First-principles data

r²SCAN gives P21/c ZrO2 with 6.25% of the cations replaced by Ga, charge-balanced by O vacancies at 1.56% site concentration (εxx = εyy = -2% referred to the polar phase's (001) plane, this phase's own lowest-energy orientation, one SQS realization, Zr30Ga2O63) (remark: not checked against measurements) a calculated energy band gap (counting any defect levels) of 4.12 eV.
PBEsol + defect scattering theory predicts that substitutional F (F_Al) in the off-centre configuration in Al3Ti (I4/mmm) (Al on 4d in the ideal crystal, tetragonal D0_22 polymorph) (remark: not checked against measurements) has an average residual resistivity per at.% over crystal directions, dilute limit of 24.0 μΩ cm per at.%.
HSE gives interstitial Pd in 2H-WSe2 a nearest-neighbour distance dNN of Pd (neighbour: Se), charge 0 of 2.33 angstrom.
r²SCAN + Boltzmann transport predicts that L12 NbRu3 (remark: this method missed its lab check; the mean free path is too short for Boltzmann transport to be reliable) has an electron mean free path λ at 295 K, from the ρλ product and the phonon-limited resistivity of 3.80 nm and a current-weighted mean electron scattering length λ_mfp at 295 K of 4.97 nm.
r²SCAN+rVV10 predicts that B2H6 adsorbed on TiN(111), with a full layer of O in the places of the next N, and H on one O in three (coverage 1.08 per nm², intact) (remark: an idealized termination) has a surface distortion energy of 0.00 eV, an E_def(adsorbate) of 0.00 eV, a ΔE_int of the deformed adsorbate and slab of -0.39 eV and an E_ads,nl (nonlocal dispersion part of the adsorption energy) of -0.21 eV.
r²SCAN-D4//ωB97X-D3(BJ) gives dissociative electron attachment to gas-phase AlCl2(OSiH3) producing AlCl2⁻ and SiH3O (remark: not checked against measurements) an Eth (thermochemical, 0 K) of 3.33 eV.
r²SCAN predicts that tetragonal-phase Hf0.75Zr0.25O2 with space group P42/nmc (zero stress, one Hf24Zr8O64 special quasirandom structure (SQS)) (remark: the same calculation in r2SCAN+rVV10 missed its lab check; functionals disagree widely) has an orientationally averaged static dielectric constant, clamped cell of 96.3, a lowest principal static κ at fixed strain of 17.1, an intermediate principal static dielectric constant at constant strain of 132.1 and a largest eigenvalue of the static dielectric tensor at fixed strain of 139.7.
PBE0-D3(BJ)/SMD//B3LYP-D4 gives the aqueous-phase hydrolysis of the Al-Sb linkage by H3O⁺ in the Al(OH)2(H2O)-SbH2 cluster representing AlSb (hydrolysis in 1 M etchant with 3 extra explicit solvent waters) (remark: this method missed its lab check; in ωB97M-V/SMD it lies below a neighboring minimum, so is no barrier from that side; includes the metal's uptake of water; the metal may hold too few waters) a ΔG(separated reactants → TS2) at 25 °C (H transfer) of -0.8 kJ/mol.
HSE06 on r²SCAN geometries gives an In atom (neighbours O at 2.04, 2.08, 2.08 and 2.14 Å; nearest metal In at 3.24 Å; 4.4 Å from the defect) at an O vacancy (charge +1; the missing O was bonded to 1 In, 1 Ga and 2 Zn; nearest metals In at 1.8 Å, Zn at 2.2 Å, Zn at 2.6 Å, Ga at 3.0 Å and Ga at 3.6 Å) in amorphous In-Ga-Zn oxide (In:Ga:Zn = 3:1:2) (remark: a learned potential made the glass; this form is never the stable one in HSE06) a s-channel spin population in the atom's projector augmented-wave sphere of 0.003 electrons, an α minus β p-electron population in the atom's PAW sphere of 0.001 electrons and a net spin of d character in the atom's projector augmented-wave sphere of 0.000 electrons.
ωB97X-D3(BJ) gives the gas-phase oxidative-addition pathway from PtCl2(CO) + N2H4 to Pt(NH2)2Cl2(CO) a q(Pt) (Hirshfeld, product) of 0.55 e.
harmonic transition-state theory on optB88-vdW//rev-vdW-DF2 predicts that the reaction Pt(CH3C(O)CHC(CH2)O)* → Pt* + CH3C(O)CHC(CH2)O* on Si-terminated PtSi(011) (axes b < a < c) (remark: the same calculation in rev-vdW-DF2 missed its lab check on barriers) has a log10 of the forward rate coefficient in s⁻¹ at 200 °C of 9.7, a log10 of the forward rate coefficient in s⁻¹ at 300 °C of 10.2, a log10 of the forward rate coefficient in s⁻¹ at 400 °C of 10.5 and a log10 of the reverse reaction rate per site in s⁻¹ at unit coverages and 300 °C of 9.4.
r²SCAN ΔSCF predicts that a F dopant on an O site neighboring a N dopant on an O site in baddeleyite (ZrO2) (charge 0, on the O site with 3 Zr at 2.05 to 2.16 Å and the O site with 4 Zr at 2.15 to 2.27 Å, atom: N with 4 Zr at 2.12 to 2.22 Å, 1 F at 2.55 Å and 3 O at 2.65 to 2.73 Å, part of the defect) (remark: such values missed their lab check) has a N 1s core-level binding energy shift relative to substitutional N on the O site in charge state -1 of 0.32 eV, a N 1s initial-state CLS vs. N_O (q = -1) of 0.31 eV and a final-state relaxation contribution to the N 1s BE shift (reference: N on the O sublattice at charge -1) of 0.01 eV.